Cu4PdY5 in P4/mmm, tetragonal, neutral Y monovacancy (V(Y)) (site 3 of 3), 40-atom simulation cell, with respect to the elemental phases; N12 (remark: doubtful: it includes the strain energy of another functional's geometry); defect formation energy 2.70 eV